We ran PW91 on the (110) facet of CsCl-type HfCo (8.9 Å film) (remark: doubtful: it includes the strain energy of another functional's geometry) and found that its surface energy γ is 1.82 J m-2.
We ran HSE06@PBE on the (110) facet of tetragonal BeSnP2 [I-42d, no. 122] (9.5 Å film) and found that its E_vac − E_VBM is 5.61 eV.
We ran DFT-PBE on the (100) facet of tetragonal LaCuSb2 [P4/nmm, no. 129] (4.4 Å film) and found that its surface energy γ is 0.72 J m-2.
When defect chalcopyrite ZnIn2Te4 is calculated with DFT-PBEsol, the atomic volume is 32.8 Å3/atom.
When the (100) facet of orthorhombic LaTiSi2 [Pmn21, no. 31] (7.5 Å film) is calculated with DFT-PBEsol, the surface energy γ is 1.24 J m-2.
We ran DFT-PBE on the (11-20) surface of Ga2PAs [R3m] (9.7 Å film) and found that its E_vac − E_VBM is 4.96 eV.
We ran LDA (VWN) on tetragonal ordered Hf0.5Zr0.5N [P4/mmm, no. 123] and found that its DOS within ~0.4 eV of EF is 0.323 states/eV per atom.
We ran DFT-r2SCAN on a (110)-cut slab of RuNiAl2 (about 10 Å thick) and found that its electron work function is 4.86 eV.
When the (001) facet of beta-Co (3.5 Å film) is calculated with DFT-PBEsol, the mean distance to the closest neighbouring atom is 2.347 Å, the film thickness measured between the outermost atomic centers is 1.577 Å and the minimum nearest-neighbour distance is 2.347 Å.
We ran DFT-PBE on the (100) facet of monoclinic Na2LiCo3O6 [C2/m, no. 12] (18.9 Å film) and found that its E_vac − E_CBM is 2.53 eV.
When a nanosheet of orthorhombic PAsO4 [Pnma, no. 62] (1 layer) is calculated with HSE06@PBE, the computed minimum direct energy gap is 6.375 eV.
We ran DFT-PBE on YCu [Pm-3m] and found that its atomic volume is 21.1 Å3/atom.
When cubic perovskite YAlO3 [Pm-3m] is calculated with HSE06@PBE, the computed band gap is 4.67 eV.
When a sheet of Na2ReI3Br3 is calculated with DFT-PBEsol, the enthalpy of formation is -0.83 eV per atom.
When a neutral Nb vacancy in TiTa2NbC4 [P2/m] (32-atom cell, from the pure elements) is calculated with PET-OMAD-S (machine-learned potential), the E_f is 5.34 eV.
When a nanosheet of rhombohedral CrSiTe3 [R-3, no. 148] (1 layer) is calculated with r2SCAN+rVV10, the maximum atom-resolved spin moment is 3.196 μ_B.
We ran DFT-PBEsol on the neutral oxygen interstitial in rocksalt PbTe (32-atom cell, Pb-rich) and found that its E_f is -0.62 eV.
We ran DFT-PBEsol on bismuth substituting for tin (site 1 of 2) in trigonal Sn3N4 [P31c, no. 159] (1 in 12) (remark: doubtful) and found that its total magnetic moment per cell is 0.387 μ_B and its maximum atom-resolved spin moment is 0.079 μ_B.
Experiment gives TiS (P63/mmc) a = 3.28, c = 6.421 Å (NiAs type). We ran DFT-r2SCAN on NiAs-type TiS and found that its length of lattice vector a is 3.266 Å and its lattice parameter c is 6.418 Å.
We ran DFT-r2SCAN on Ti substituting for Nb in TaNb2C3 [P-3m1] (1 in 8) and found that its substitution energy is -0.91 eV.
When trigonal Fe9In2GeC3 [P-3m1, no. 164] is calculated with RPBE, the magnetic moment is 0.63 Bohr magnetons per atom.
We ran PBE0@PBE on a sheet of Ge2SSe and found that its E_vac − E_CBM is 2.71 eV.
We ran DFT (LDA) on tetragonal ordered InSb0.5As0.5 [P-4m2, no. 115] and found that its Γ-point frequency of the computational cell's topmost phonon branch is 205.6 1/cm.
When the (10-10) facet of trigonal Mg2ZnO3 [P-3m1, no. 164] (5.1 Å film) is calculated with HSE06@PBE, the E_vac − E_CBM is 3.47 eV.